Task: estimate the r2SCAN+rVV10 result for a shorted metal-ferroelectric-metal structure of Pca2_1 Hf0.5Zr0.5O2(111) with Ru(0001) as top and bottom electrodes (6 cation planes thick, ordered alloy, hcp Ru strained to fit the film, abrupt single-domain model, polarization counted from cubic fluorite, with Nb in place of the metal of the electrode's first plane at its top interface, polarized toward the top interface, at the interface that the polarization points away from) (remark: not checked against measurements; the film became distorted at an interface).
Answer: areal density of Hf(film)–Ru(electrode) contacts 15.5 per nm², minimum d(Hf–Ru) across the interface (film Hf, electrode Ru) 2.99 Å and ⟨d⟩ of Hf(film)–Ru(electrode) contacts 3.41 Å